Simulation summary

LiGdPt2P2 [P-3m1] by r²SCAN -> formation energy -1.08 eV/atom